Crystal; Space group; System; Method; Remark; Lowest optical phonon frequency at Γ (imaginary shown as negative) [cm⁻¹]
U2OsC2; I4/mmm; +1.2% biaxial strain in the (001) plane; PET-OMat-S (machine-learned potential); -; 97.25
CrCoFe6; #139; -; DFT (LDA); doubtful; 175.6
PdCoNi2Ge2; #187; -; PET-OMat-S (machine-learned potential); -; -26.71
Mg4Pt2PdAg; #166; -; PET-OMat-S (machine-learned potential); -; 66.12
ZrTiFe2Ir2In2; #115; -; PET-OMat-S (machine-learned potential); -; 81.87
Mg3Pt2In2; #166; -; MACE-MPA-0 (machine-learned potential); -; 46.50
C6H18Cr2N12; #148; -; r²SCAN+rVV10; -; 70.29
Mo15Sn2Se19; R-3c; -; DFT-PBEsol; -; 22.56
Y6GeTe3Se2; C2/m; -; MACE-MPA-0 (machine-learned potential); -; 61.45
Ti2CrCoPt2Al2; #47; -; PET-OMat-S (machine-learned potential); -; 89.44
Hf4C3O; R-3m; -; DFT-PBEsol; -; 75.46
LiBa4Ta3O12; #229; -; SevenNet-0 (machine-learned potential); -; -75.85